{"formula": "Mg2Cd5STe6", "sg": "R3m, #160", "case": "+2.4% biaxial strain in the (0001) plane", "xc": "PET-MAD-S 1.6 (machine-learned potential)", "lowest q = 0 optical phonon frequency ν_opt (minus sign if imaginary) [cm^-1]": 16.40}
{"formula": "SnSiGe2", "sg": "Pm, #6", "case": "+2% uniaxial strain along [010]", "xc": "GFN1-xTB (tight binding)", "lowest q = 0 optical phonon frequency ν_opt (minus sign if imaginary) [cm^-1]": 12.74}
{"formula": "TaCu3", "sg": "Pm-3m", "case": "on the lattice of VCu3", "xc": "HSE06", "lowest q = 0 optical phonon frequency ν_opt (minus sign if imaginary) [cm^-1]": 108.3}
{"formula": "LaYGa2Zn2", "sg": "P-3m1, #164", "xc": "PBEsol", "lowest q = 0 optical phonon frequency ν_opt (minus sign if imaginary) [cm^-1]": -71.32}
{"formula": "Sc2In2GaN5", "sg": "R-3m", "xc": "PBEsol", "lowest q = 0 optical phonon frequency ν_opt (minus sign if imaginary) [cm^-1]": 77.96, "average high-frequency dielectric constant": 9.390, "mean long-wavelength refractive index": 3.064, "birefringence (ne − no)": -0.063}
{"formula": "InAl4P5", "sg": "Imm2", "xc": "MACE-MPA-0 (machine-learned potential)", "lowest q = 0 optical phonon frequency ν_opt (minus sign if imaginary) [cm^-1]": 79.13}
{"formula": "ScAgSSe", "sg": "R3m, #160", "xc": "PET-MAD-S 1.6 (machine-learned potential)", "lowest q = 0 optical phonon frequency ν_opt (minus sign if imaginary) [cm^-1]": 57.40}
{"formula": "ZrPt2Zn", "sg": "P4/mmm", "xc": "r2SCAN", "lowest q = 0 optical phonon frequency ν_opt (minus sign if imaginary) [cm^-1]": 49.82}